Computed values

manganese-doped R3m InGaZnO4 with a dopant concentration of 1.4×10²¹ cm⁻³ (11.1% of the zinc sites), crystal with separate Ga and Zn layers, neutral dopants in a periodic supercell, undoped r2SCAN lattice parameters, without SOC by LAK on r²SCAN geometries (remark: not checked against measurements) → M_tot per dopant 5 μ_B, local magnetic moment of Mn 4.45 μ_B, magnetic moment on the ligands of Mn 0.21 μ_B
Be-substituted 3C-SiC (F-43m) at a doping level of 1.5×10²¹ atoms/cm³ (3.12% of Si lattice positions), periodic impurity array (q = 0), undoped r2SCAN latt. params., site sym. 3m, w/o SOC by HSE06 on r²SCAN geometries (remark: not checked against measurements; another form is close in energy, and other methods may prefer it; unreliable, as the coarse k-mesh may polarize the carriers falsely; its carriers are neither clearly free nor bound) → M_tot per dopant 2 μ_B, local magnetic moment of Be 0.07 μ_B, magnetic moment on the ligands of Be 0.63 μ_B
heavily lead-doped GaAs (F-43m, 1.4×10²¹ dopant atoms/cm³ on 6.25% of the gallium sites), periodic neutral impurities, r2SCAN lattice of the undoped host, spin-orbit coupling neglected by HSE06 on r²SCAN geometries (remark: not checked against measurements; unreliable, as the coarse k-mesh may polarize the carriers falsely; its carriers are neither clearly free nor bound) → M_tot per dopant 0.98 μ_B, local magnetic moment of Pb 0.15 μ_B, magnetic moment on the ligands of Pb 0.34 μ_B